DFT results

## reaction Ti(N(CH3)2)4* → Ti(CH3NCH2)(N(CH3)2)3* + H* on Si-terminated C54-TiSi2(111)
harmonic transition-state theory on RPBE//rev-vdW-DF2 results
remark: the barrier may be too low, as DFT didn't follow the whole path
log10 of the reverse rate coefficient in s⁻¹ per surface site at 300 °C, for unit coverages of the reacting species: 4.7
log10 of the reaction probability per incident gas molecule at 300 °C: -25.6

## the reaction ring-C6* → chain-C6* on Si-terminated tetragonal MoSi2(112), chain-C6: a chain of bare carbon atoms, ring-C6: a ring of bare carbon atoms
harmonic transition-state theory on optB88-vdW//rev-vdW-DF2 results
remark: the same calculation in rev-vdW-DF2 missed its lab check on barriers; the surface itself rearranges
log10 kr (s⁻¹) for the reverse reaction at 300 °C: -11.7

## CHNH₂* dissociation to CHNH* + H* on the HfN(100) surface exposing both Hf and N
harmonic transition-state theory on RPBE//rev-vdW-DF2 results
remark: the program warned about an electronic state
log10 of the reverse rate coefficient in s⁻¹ per surface site at 300 °C, for unit coverages of the reacting species: -1.8

## CHOH(ads) → CH(ads) + OH(ads) on NbSi₂(10-12) with Si termination
harmonic transition-state theory on RPBE//rev-vdW-DF2 results
log10 of the reverse rate coefficient in s⁻¹ per surface site at 300 °C, for unit coverages of the reacting species: -7.7

## HF* + * → F* + H* on N/Ti-terminated TiN(100), with * a surface site
harmonic transition-state theory on r²SCAN+rVV10//rev-vdW-DF2 results
remark: the same calculation in rev-vdW-DF2 missed its lab check on barriers; no saddle, as the path falls straight to the products; a reactant or product has no intact minimum
log10 of the reverse rate coefficient in s⁻¹ per surface site at 300 °C, for unit coverages of the reacting species: 3.1

## SiH₃I* → SiH₃* + I* on Mo(111)
harmonic transition-state theory on r²SCAN+rVV10//rev-vdW-DF2 results
remark: the same calculation in rev-vdW-DF2 missed its lab check on barriers; it probably has a faster way to split; no saddle, as the path falls straight to the products; a reactant or product has no intact minimum
log10 of the reverse rate coefficient in s⁻¹ per surface site at 300 °C, for unit coverages of the reacting species: -9.6

## the reaction I2* → 2 I* on Si-terminated TaSi2(10-12)
harmonic transition-state theory on r²SCAN+rVV10//rev-vdW-DF2 results
remark: the same calculation in rev-vdW-DF2 missed its lab check on barriers; the surface itself rearranges; the saddle is mainly another motion than the bond's breaking
log10 of the reverse rate coefficient in s⁻¹ per surface site at 300 °C, for unit coverages of the reacting species: -12.1

## the reaction Ni(iPr-amd)2* → Ni(iPr-amd)* + iPr-amd* on Ni-terminated δ-Ni2Si(100) (axes b < a < c), iPr-amd: N,N'-diisopropylacetamidinate
harmonic transition-state theory on RPBE//rev-vdW-DF2 results
remark: DFT didn't follow the whole path
log10 of the reverse rate coefficient in s⁻¹ per surface site at 300 °C, for unit coverages of the reacting species: -5.5
log10 of the reaction probability per incident gas molecule at 300 °C: -13.1

## reaction Mo((CH3)3CN)(N(CH3)2)* → Mo((CH3)3CN)* + N(CH3)2* on Si-terminated Mo5Si3(110)
harmonic transition-state theory on r²SCAN+rVV10//rev-vdW-DF2 results
remark: the same calculation in rev-vdW-DF2 missed its lab check on barriers; the barrier may be too low, as DFT didn't follow the whole path
log10 of the reverse rate coefficient in s⁻¹ per surface site at 300 °C, for unit coverages of the reacting species: 4.4

## reaction SiBr4* → SiBr3* + Br* on Si-terminated ZrSi2(021) (axes c < a < b)
harmonic transition-state theory on RPBE//rev-vdW-DF2 results
log10 of the reverse rate coefficient in s⁻¹ per surface site at 300 °C, for unit coverages of the reacting species: -2.0
log10 of the reaction probability per incident gas molecule at 300 °C: -9.8

## SiH₃SiHSiH₃* → SiH₃SiH* + SiH₃* on Si-terminated IrSi(011) (b < a < c)
harmonic transition-state theory on RPBE//rev-vdW-DF2 results
log10 of the reverse rate coefficient in s⁻¹ per surface site at 300 °C, for unit coverages of the reacting species: 0.8

## NH₂* + O* → NH* + OH* on Al-terminated RuAl(100)
harmonic transition-state theory on optB88-vdW//rev-vdW-DF2 results
remark: the same calculation in rev-vdW-DF2 missed its lab check on barriers
log10 of the reverse rate coefficient in s⁻¹ per surface site at 300 °C, for unit coverages of the reacting species: 12.8

## CH₃O* dissociation to CH₃* + O* on the CoSi(100) surface exposing both Co and Si
harmonic transition-state theory on r²SCAN+rVV10//rev-vdW-DF2 results
remark: the same calculation in rev-vdW-DF2 missed its lab check on barriers; the slab's lower magnetic state isn't used
log10 of the reverse rate coefficient in s⁻¹ per surface site at 300 °C, for unit coverages of the reacting species: -4.8

## the reaction Ru(Me-amd)2(CO)* → Ru(Me-amd)(CO)* + Me-amd* on Ru(10-11), Me-amd: N,N'-dimethylacetamidinate
harmonic transition-state theory on RPBE//rev-vdW-DF2 results
remark: close to its periodic image, so may depend on the cell's size
log10 of the reverse rate coefficient in s⁻¹ per surface site at 300 °C, for unit coverages of the reacting species: 7.3

## CH₃C(a) → CH₃(a) + C(a), Al₃Ta(110), Al termination
harmonic transition-state theory on rev-vdW-DF2 results
remark: this method missed its lab check on barriers; a lower minimum than the products' lies just after the saddle
log10 of the reverse rate coefficient in s⁻¹ per surface site at 300 °C, for unit coverages of the reacting species: 2.3

## reaction CuCl* → Cu* + Cl* on Al-terminated θ-CuAl2(001) precovered with 15.7 Al per nm², 1.46 nm² cell
harmonic transition-state theory on rev-vdW-DF2 results
remark: this method missed its lab check on clean surfaces' barriers; the surface itself rearranges; an adsorbed state may be short-lived
log10 of the reverse rate coefficient in s⁻¹ per surface site at 300 °C, for unit coverages of the reacting species: 8.0

## reaction of adsorbed Ti(CH₃)Cl₃ with adsorbed AlH₂ to give adsorbed Ti(CH₃)Cl₂ and adsorbed AlH₂Cl on Al-terminated γ-TiAl(110)
harmonic transition-state theory on rev-vdW-DF2 results
remark: this method missed its lab check on barriers; a bond is so stretched that an adsorbate may be little more than its pieces
log10 of the reverse rate coefficient in s⁻¹ per surface site at 300 °C, for unit coverages of the reacting species: 9.1

## the reaction CH3C(C)NCCHN* → CH3C(C)NC* + HCN* on Al/Co-terminated CoAl(110)
harmonic transition-state theory on optB88-vdW//rev-vdW-DF2 results
remark: the same calculation in rev-vdW-DF2 missed its lab check on barriers; the program warned about an electronic state
log10 of the reverse rate coefficient in s⁻¹ per surface site at 300 °C, for unit coverages of the reacting species: -2.4

## surface reaction AlH(CH₃)₂Cl(ads) + Ir(CO)₃(ads) → Al(CH₃)₂Cl(ads) + IrH(CO)₃(ads) on Al/Ir-terminated IrAl(110)
harmonic transition-state theory on RPBE//rev-vdW-DF2 results
log10 of the reverse rate coefficient in s⁻¹ per surface site at 300 °C, for unit coverages of the reacting species: 6.0

## reaction Zn(C2H5)(dmap)* → Zn(dmap)* + C2H5* on Cu(111), dmap: 1-dimethylamino-2-propoxide
harmonic transition-state theory on RPBE//rev-vdW-DF2 results
log10 of the reverse rate coefficient in s⁻¹ per surface site at 300 °C, for unit coverages of the reacting species: 7.3
log10 of the reaction probability per incident gas molecule at 300 °C: -12.9

## dissociation step *RhH(PF₃)₃ → *RhH(PF₃)₂ + *PF₃ on the (111) facet of Rh
harmonic transition-state theory on r²SCAN+rVV10//rev-vdW-DF2 results
remark: the same calculation in rev-vdW-DF2 missed its lab check on barriers; a bond is so stretched that an adsorbate may be little more than its pieces; a ligand is bound by another atom than usual; no saddle was found on the path; the slab's lower magnetic state isn't used
log10 of the reverse rate coefficient in s⁻¹ per surface site at 300 °C, for unit coverages of the reacting species: 6.7

## elementary step Si₂* → 2 Si* on RhAl(110) with mixed Al/Rh termination
harmonic transition-state theory on optB88-vdW//rev-vdW-DF2 results
remark: the same calculation in rev-vdW-DF2 missed its lab check on barriers
log10 of the reverse rate coefficient in s⁻¹ per surface site at 300 °C, for unit coverages of the reacting species: 11.3

## MoO(HCl)(NH₂)_ads → MoO(NH₂)_ads + HCl_ads on Mo₂N(001) (β phase, Mo/N surface termination)
harmonic transition-state theory on optB88-vdW//rev-vdW-DF2 results
remark: the same calculation in rev-vdW-DF2 missed its lab check on barriers; only an estimate, as no saddle converged
log10 of the reverse rate coefficient in s⁻¹ per surface site at 300 °C, for unit coverages of the reacting species: 5.0

## SiH₂Cl* → SiHCl* + H* on W(110)
harmonic transition-state theory on rev-vdW-DF2 results
remark: this method missed its lab check on barriers
log10 of the reverse rate coefficient in s⁻¹ per surface site at 300 °C, for unit coverages of the reacting species: 8.9

## Si₂H₆* dissociation to 2 SiH₃* on the Si termination of CoSi₂(111)
harmonic transition-state theory on optB88-vdW//rev-vdW-DF2 results
remark: the same calculation in rev-vdW-DF2 missed its lab check on barriers
log10 of the reverse rate coefficient in s⁻¹ per surface site at 300 °C, for unit coverages of the reacting species: -6.1
log10 of the reaction probability per incident gas molecule at 300 °C: -7.6

## TiH(CH₃)Cl₂* + H* → Ti(CH₃)Cl₂* + H₂* on Al-terminated Al₃Ti(110)
harmonic transition-state theory on r²SCAN+rVV10//rev-vdW-DF2 results
remark: the same calculation in rev-vdW-DF2 missed its lab check on barriers; may include the slab's own magnetism; the saddle is only one stage's, and another may be higher; DFT didn't follow the whole path
log10 of the reverse rate coefficient in s⁻¹ per surface site at 300 °C, for unit coverages of the reacting species: 6.3

## fragmentation Ta(NH)I₃(a) → TaI₃(a) + NH(a) on (10-11)-oriented ε-TaN with nitrogen termination
harmonic transition-state theory on rev-vdW-DF2 results
remark: this method missed its lab check on barriers; only an estimate, as no saddle converged; a reactant or product has no intact minimum
log10 of the reverse rate coefficient in s⁻¹ per surface site at 300 °C, for unit coverages of the reacting species: 4.2

## splitting of adsorbed HCl into chlorine and hydrogen adatoms on the ruthenium/silicon-terminated (110) face of RuSi with the CsCl crystal structure
harmonic transition-state theory on RPBE//rev-vdW-DF2 results
log10 of the reverse rate coefficient in s⁻¹ per surface site at 300 °C, for unit coverages of the reacting species: 6.8
log10 of the reaction probability per incident gas molecule at 300 °C: -4.5

## reaction NH₃* + F* → NH₂* + HF* on the Ni/Si-terminated NiSi(111) surface
harmonic transition-state theory on r²SCAN+rVV10//rev-vdW-DF2 results
remark: the same calculation in rev-vdW-DF2 missed its lab check on barriers; a lower minimum than the products' lies just after the saddle
log10 of the reverse rate coefficient in s⁻¹ per surface site at 300 °C, for unit coverages of the reacting species: 11.6